DFT results

crystal  space group  system  theory  remark  result
rhombohedral KNa₂BiBr₆  R3  neutral sodium vacancy defect (site 2 of 2), 30-atom supercell, elemental reference states  DFT-r2SCAN  -  E_form 4.50 eV
tetragonal Zr₂Nb₂Pd  I4/mmm  -  HSEsol  -  D(E) averaged from about 0.4 eV below to about 0.4 eV above E_F 0.698 states/eV per atom
monoclinic MgCd₂ZnO₄  Cm  aluminum dopant on a magnesium site (site 1 of 2), 1 of 4 replaced  DFT-r2SCAN  -  theoretical widest band gap in the vicinity of the Fermi level 0.795 eV; theoretical HOMO-LUMO gap 0.000 eV
In₂Te  -  film, in (110) orientation,, ≈12 Å thick, In → Tl substitution at the outermost In sites  DFT-PBEsol  -  E_vac − E_F 4.14 eV
TiWCu  -  film, in (100) orientation,, thickness ≈ 8 Å, indices referred to the ordered cell, Ag substituted for the outermost Cu  DFT-PBEsol  -  net magnetic moment μ 0.06 μ_B/atom
Mo3SnS4Se4  P3m1  -  r2SCAN+rVV10  -  D(E) averaged from about 0.4 eV below to about 0.4 eV above E_F 0.136 states/eV per atom
Au5Cu  -  (010) film, about 8 Å thick ({11-20} on the underlying hexagonal axes)  DFT-HSE06  -  E_vac − E_F 4.88 eV
tetragonal Co₄Ni  I4/m  -  DFT-HSE06  doubtful: the cell isn't fully relaxed  formation energy per atom -0.14 eV per atom